[r2SCAN on HSE06 geometries] α-Al2O3, Re_Al center, charge -1, spin 1/2, about C1 symmetry, nucleus: Re with 6 O at 2.08 to 2.13 Å, part of the defect and with the most spin (remark: transition-metal guests' couplings missed their lab check; the orbital term is left out, and may be large): anisotropic ¹⁸⁷Re hyperfine constant b (A∥ = a + 2b) = -207 MHz
[HSE06] 4H-SiC (space group P63mc), Re_Si center, 4H polytype, charge +1, spin 1, on the quasi-cubic site of Si, about C3v symmetry, nucleus: Re with 4 C at 1.97 to 1.99 Å, part of the defect and with the most spin (remark: transition-metal guests' couplings missed their lab check; the orbital term is left out, and may be large): anisotropic ¹⁸⁷Re hyperfine constant b (A∥ = a + 2b) = 16.7 MHz